Computed values

HSE06 ΔSCF on r²SCAN geometries gives a Zn atom (neighbours O at 1.90, 1.96 and 2.10 Å; H at 1.72 Å; nearest metal Zn at 2.94 Å; 1.72 Å from the defect) at an O vacancy holding one H (charge -1; as H on metal; the missing O was bonded to 3 In and 1 Zn; nearest metals In at 2.1 Å, Zn at 2.3 Å, In at 2.5 Å, In at 2.8 Å and Ga at 3.0 Å) in InGaZnO4 (amorphous) (remark: not checked against measurements; a learned potential made the glass; it may ionize in a larger cell; metals trap two of the electrons, and in HSE06 such forms are almost never as stable as charge +1; includes a lasting rearrangement of the glass; without the cell's charged background, about 0.2 eV higher per unit of positive charge) a ΔBE(Zn 2p) relative to the Zn mean in the defect-free film of 0.22 eV.